When the reaction O-AlMe(OiPr)* + O3 → O-Al(OiPr)(OOOMe)* (oxidant's insertion; following O-H* + AlMe2(OiPr) → O-AlMe(OiPr)* + CH4; the grafted Al is bonded to one O and one OH of the surface) on α-cristobalite SiO₂(101) with 4.9 Q3 silanols (single Si-OH) per nm² (1.63 nm² supercell) is calculated with transition-state theory on RPBE//r2SCAN+rVV10 (remark: not checked against measurements; a barrierless path may exist; a lower path may exist; one determinant describes ozone poorly), the log10 r (r in s⁻¹ per free site), from the gas phase at 1 Torr and 100 °C is -2.4, the log10 r (r in s⁻¹ per free site), from the gas phase at 1 Torr and 200 °C is -1.5, the log10 r (r in s⁻¹ per free site), from the gas phase at 1 Torr and 300 °C is -0.8 and the log10 r (r in s⁻¹ per free site), from the gas phase at 1 Torr and 400 °C is -0.3. When the etch step Cl2(g) → Cl (near the surface, with no covalent bond to it) + Cl (on a further Si), with none of the surface's bonds parted (the first reaction of Cl2 near the Si-Ge back bond of (*Ge)SiCl3; once the site has reacted with 2 Cl2; Ge in place of two of the site's Si neighbours) on Si(100)-(2×1), with one Cl on each dimer atom (1.18 nm² cell) is calculated with transition-state theory on RPBE//r2SCAN+rVV10 (remark: r2SCAN+rVV10 missed its lab check on barriers; a higher saddle may lie on the way; another bond may react more easily; includes the strain of a crowded layer), the log10 r (r in s⁻¹ per free site) from the gas phase at 1 Torr, 25 °C is -32.0, the log10 r (r in s⁻¹ per free site) from the gas phase at 1 Torr, 250 °C is -17.2 and the log10 r (r in s⁻¹ per free site) from the gas phase at 1 Torr, 600 °C is -9.2.